- reaction Co(acac)3* → Co(acac)2* + acac* on Si-terminated CoSi2(111), acac: acetylacetonate: rev-vdW-DF2 (remark: DFT didn't follow the whole path) Co–O distance in the transition state, breaking bond 1.91 Å, magnitude of the imaginary frequency at the transition state in the rigid-slab approximation 39 1/cm, net Bader charge on the adsorbate in the activated complex -0.11 e, zero-point energy contribution to the forward activation barrier 0.01 eV
- Co(CO)3(NO)* dissociation into Co(CO)3* and NO* on Co(0001): rev-vdW-DF2 (remark: it probably has a faster way to split) Co–O distance in the transition state, breaking bond 2.68 Å, magnitude of the imaginary frequency at the transition state in the rigid-slab approximation 62 1/cm, net Bader charge on the adsorbate in the activated complex -1.48 e, zero-point energy contribution to the forward activation barrier -0.01 eV
- Co(NO)* → Co* + NO* step on aluminum/cobalt-terminated CoAl(110): rev-vdW-DF2 (remark: the saddle has no imaginary mode on a rigid slab; an earlier saddle may be higher) Co–O distance in the transition state, breaking bond 2.33 Å, net Bader charge on the adsorbate in the activated complex -1.10 e, zero-point energy contribution to the forward activation barrier -0.04 eV